Calculated properties

PBE0-D3(BJ) predicts that the gas-phase reaction LaCl2(OSiMe3) → LaCl2 + OSiMe3 has an initial-state La-O bond length for the ligand that is lost of 2.088 Å, a Wiberg-Mayer bond order to the leaving group (total) of 1.12, a relaxed force constant of the bond that breaks of 259 N/m, a sum of Bader atomic charges over the leaving ligand in the reactant of -0.66 e and a bond snapping energy (electronic, unrelaxed fragments) of 558 kJ/mol.